* AuHf [P4/nmm], (001) surface, 6.3 Å film: PET-MAD-S 1.6 (machine-learned potential) surface formation energy 2.8 J m⁻²
* trigonal Y4CuAg3Se8 [P3m1]: r²SCAN mean atomic volume 26 Å3/atom
* tetragonal CaNbRh2(110) surface [P4/mmm], film thickness 4.4 Å: rev-vdW-DF2 workfunction 3.7 eV
* cubic Ba2GaSn6 [Fm-3m]: PBEsol polycrystalline longitudinal sound velocity 2.730 km s⁻¹, v_t (polycrystal) 1.172 km s⁻¹, Debye characteristic temperature from elastic data 127.8 K